Compound	Theory	Remark	Electron Schottky barrier [eV]	Hole Schottky barrier [eV]
Ru/CdSe(0001)	r2SCAN with HSE06 band edges	this method failed a lab check: a barrier's change between two contacts on one III–V crystal; this method failed a lab check: a barrier's change between two nitrides or other such compounds on Si or Ge	-0.53	1.95
RhTe on O-terminated diamond(110)	r2SCAN with HSE06 band edges	this method failed its lab check	3.98	1.32